First-principles data

HSE06-D3(BJ)//r²SCAN+rVV10 gives the reaction O-H* + MoOCl4 → O-MoOCl3* + HCl at a full inhibitor layer of acetic acid (bound by AcOH + OH* → C2H3O2* + H2O; 3.4 per nm²) on amorphous SiO₂ with 4.1×10¹⁴ OH/cm² (supercell area of 1.45 nm²) (remark: not checked against measurements; one patch of a glass that a learned potential made; the slab has a lower form) a reaction energy to the adsorbed products, relative to the separated reactants of 0.17 eV. rev-vdW-DF2 gives the reaction Ru(CH3CH)Cp(CO)2* → RuCp(CO)2* + CH3CH* on Ru(0001) (remark: this method puts whole depositions too far uphill) a ΔEr (each adsorbed species calculated separately) of -0.91 eV.